LaYMn2O6 (R3), start: HSE06; G0W0 from HSE06; G0W0 quasiparticle band gap with an HSE06 starting point 0.62 eV; minimum spin-conserving direct band gap (HSE06+G0W0) 0.87 eV; energy separation between spin-up and spin-down conduction band minima from one-shot GW on HSE06 1.34 eV; exchange splitting of the valence band maximum from G0W0 on top of HSE06 3.06 eV
trigonal CdNi<sub>2</sub>O<sub>3</sub> (No. 164), start: HSE06; G0W0 from HSE06; G0W0 quasiparticle band gap with an HSE06 starting point 2.90 eV; minimum spin-conserving direct band gap (HSE06+G0W0) 2.90 eV; energy separation between spin-up and spin-down conduction band minima from one-shot GW on HSE06 0.00 eV; exchange splitting of the valence band maximum from G0W0 on top of HSE06 0.00 eV
cubic perovskite AgNiF<sub>3</sub>, start: HSE06; G0W0 from HSE06; G0W0 quasiparticle band gap with an HSE06 starting point 4.95 eV; minimum spin-conserving direct band gap (HSE06+G0W0) 4.98 eV; energy separation between spin-up and spin-down conduction band minima from one-shot GW on HSE06 0.00 eV; exchange splitting of the valence band maximum from G0W0 on top of HSE06 0.00 eV
tetragonal MnB<sub>2</sub>O<sub>4</sub> (No. 82), start: HSE06; G0W0 from HSE06; G0W0 quasiparticle band gap with an HSE06 starting point 7.62 eV; minimum spin-conserving direct band gap (HSE06+G0W0) 8.28 eV; energy separation between spin-up and spin-down conduction band minima from one-shot GW on HSE06 0.00 eV; exchange splitting of the valence band maximum from G0W0 on top of HSE06 0.00 eV
rhombohedral CrVO<sub>3</sub> (No. 161), start: HSE06; G0W0 from HSE06; G0W0 quasiparticle band gap with an HSE06 starting point 3.26 eV; minimum spin-conserving direct band gap (HSE06+G0W0) 3.29 eV; energy separation between spin-up and spin-down conduction band minima from one-shot GW on HSE06 0.00 eV; exchange splitting of the valence band maximum from G0W0 on top of HSE06 0.00 eV
rhombohedral CoFe<sub>2</sub>SiO<sub>6</sub> (No. 146), start: HSE06; G0W0 from HSE06; G0W0 quasiparticle band gap with an HSE06 starting point 2.88 eV; minimum spin-conserving direct band gap (HSE06+G0W0) 3.55 eV; energy separation between spin-up and spin-down conduction band minima from one-shot GW on HSE06 2.26 eV; exchange splitting of the valence band maximum from G0W0 on top of HSE06 0.59 eV
monoclinic Cd<sub>3</sub>Mn<sub>2</sub>O<sub>5</sub> (No. 12), start: HSE06; G0W0 from HSE06; G0W0 quasiparticle band gap with an HSE06 starting point 1.46 eV; minimum spin-conserving direct band gap (HSE06+G0W0) 1.63 eV; energy separation between spin-up and spin-down conduction band minima from one-shot GW on HSE06 0.00 eV; exchange splitting of the valence band maximum from G0W0 on top of HSE06 0.00 eV
orthorhombic VSbO<sub>4</sub> (vanadium antimonate) (No. 65), start: HSE06; G0W0 from HSE06; G0W0 quasiparticle band gap with an HSE06 starting point 3.09 eV; minimum spin-conserving direct band gap (HSE06+G0W0) 3.19 eV; energy separation between spin-up and spin-down conduction band minima from one-shot GW on HSE06 0.00 eV; exchange splitting of the valence band maximum from G0W0 on top of HSE06 0.00 eV
orthorhombic ZnFeO<sub>2</sub> (No. 43), start: HSE06; G0W0 from HSE06; G0W0 quasiparticle band gap with an HSE06 starting point 1.27 eV; minimum spin-conserving direct band gap (HSE06+G0W0) 1.48 eV; energy separation between spin-up and spin-down conduction band minima from one-shot GW on HSE06 0.00 eV; exchange splitting of the valence band maximum from G0W0 on top of HSE06 0.00 eV
AgCoF3 (R-3c), start: HSE06; G0W0 from HSE06; G0W0 quasiparticle band gap with an HSE06 starting point 4.54 eV; minimum spin-conserving direct band gap (HSE06+G0W0) 4.58 eV; energy separation between spin-up and spin-down conduction band minima from one-shot GW on HSE06 0.00 eV; exchange splitting of the valence band maximum from G0W0 on top of HSE06 0.00 eV
monoclinic TlCu<sub>2</sub>O<sub>4</sub> (No. 15), start: HSE06; G0W0 from HSE06; G0W0 quasiparticle band gap with an HSE06 starting point 1.65 eV; minimum spin-conserving direct band gap (HSE06+G0W0) 1.89 eV; energy separation between spin-up and spin-down conduction band minima from one-shot GW on HSE06 0.00 eV; exchange splitting of the valence band maximum from G0W0 on top of HSE06 0.00 eV
AgMnF₃ (silver manganese fluoride) (I4/mcm), start: HSE06; G0W0 from HSE06; G0W0 quasiparticle band gap with an HSE06 starting point 4.33 eV; minimum spin-conserving direct band gap (HSE06+G0W0) 4.39 eV; energy separation between spin-up and spin-down conduction band minima from one-shot GW on HSE06 0.00 eV; exchange splitting of the valence band maximum from G0W0 on top of HSE06 0.00 eV
rhombohedral InCrO<sub>3</sub> (No. 161), start: HSE06; G0W0 from HSE06; G0W0 quasiparticle band gap with an HSE06 starting point 3.82 eV; minimum spin-conserving direct band gap (HSE06+G0W0) 4.09 eV; energy separation between spin-up and spin-down conduction band minima from one-shot GW on HSE06 0.08 eV; exchange splitting of the valence band maximum from G0W0 on top of HSE06 1.34 eV